DFT results

## Pd4Ag3Cd (space group I4/mmm)
DFT (PBEsol) results
bulk modulus B_0: 152 GPa

## Ba7PbBe4Ti7O26 (space group Cm)
DFT (r2SCAN) results
bulk modulus B_0: 119 GPa

## Cd4Se3S(010) surface (space group Pmn21)
DFT (r2SCAN) results
specific surface energy: 0.34 J/m²

## AuGa5Te8 (space group P-42m), temperature: 300
Boltzmann equation in PET-MAD, on a structure that the potential relaxed and DFT didn't results
relative coherence contribution to the lattice thermal conductivity at room temperature (BTE, machine-learned potential): 20.66 %
MLIP-BTE ratio of four-phonon to total scattering for heat-conducting modes at room temperature: 13.9 %
Λ_50 at room temperature (phonon BTE, MLIP): 6.6 nm
lattice thermal conductivity along the a axis at room temperature from the Boltzmann transport equation with a machine learning interatomic potential: 0.78 W m⁻¹ K⁻¹
MLIP-based phonon thermal conductivity in the b direction at room temperature from Boltzmann transport theory: 0.78 W m⁻¹ K⁻¹
κ_ph ∥ c (300 K, BTE, ML potential): 0.20 W m⁻¹ K⁻¹

## Be5Se4S (space group P-4m2), temperature: 300
Boltzmann equation in PET-MAD, on a structure that the potential relaxed and DFT didn't results
Tr(κ_L)/3 at room temperature (BTE, ML interatomic potential): 57.69 W m⁻¹ K⁻¹
MLIP-BTE lattice thermal conductivity κ_L in the best-conducting direction at room temperature: 68.12 W m⁻¹ K⁻¹
Boltzmann-transport lattice thermal conductivity κ_l along the poorest-conducting direction at room temperature from a machine-learned force field: 36.84 W m⁻¹ K⁻¹
lattice thermal conductivity anisotropy ratio κ_max/κ_min at room temperature (BTE, machine-learned potential): 1.85
isotropic average of κ_l at room temperature in the absence of isotopic disorder (MLFF-based Boltzmann transport calculation): 99.72 W m⁻¹ K⁻¹
phonon ⟨Γ/ω⟩ at room temperature (MLIP, BTE): 0.21 %

## YScO2S (space group P3m1)
DFT (r2SCAN) results
E_form: -3.39 eV atom⁻¹

## Co2AlGe2 (space group P3m1)
r2SCAN+rVV10, harmonic results
lowest Γ-point optical phonon frequency (r2SCAN, negative if imaginary): 162 cm⁻¹
r2SCAN maximum zone-center phonon frequency without the nonanalytic correction: 377 cm⁻¹
lowest cell-doubling phonon frequency (r2SCAN, negative if imaginary): 96 cm⁻¹
r²SCAN minimum phonon frequency (negative if imaginary, otherwise set to 0): 0 cm⁻¹
r²SCAN maximum phonon frequency ω_max: 383 cm⁻¹
r2SCAN phonon frequency averaged over all modes: 219 cm⁻¹

## CrMoO3 (space group R3c), temperature: 300
r2SCAN+U results
remark: without scattering by spins
largest eigenvalue of κ_lat (r2SCAN+U, phonon BTE, T = 300 K): 35.48 W m⁻¹ K⁻¹
average κ_L at room temperature without isotope scattering (r2SCAN+U, phonon BTE): 34.07 W m⁻¹ K⁻¹
κ_ph,a (300 K, r2SCAN+U BTE): 31.32 W m⁻¹ K⁻¹
b-axis κ_L at room temperature from the phonon BTE with r2SCAN+U: 31.32 W m⁻¹ K⁻¹
κ_ph ∥ c (300 K, BTE, r2SCAN with Hubbard U): 35.48 W m⁻¹ K⁻¹